Calculated properties

[r²SCAN] α-calcium zinc phosphate, temperature: 50, grain: 3: r2SCAN BTE lattice thermal conductivity along c at 50 K = 28.58 W/mK